First-principles data

In on Al's site near the interface of amorphous Al2O3 on bixbyite In2O3(001), 0.9 Å into the amorphous Al2O3 from interface 1, at a site bonded to 4 O / HISS (remark: one site in one model; shallow levels aren't counted) / thermodynamically stable charge state for all Fermi levels in the gap of bixbyite In2O3 0.00 e